When Ba2FeMoSe6 [I4/m] is calculated with AM05 (remark: doubtful), the net magnetization is 0.19 μB/atom.
When SnSiMoO$_{6}$ [R3, No. 146] is calculated with DFT-LDA, the net magnetization is 0.22 μB/atom.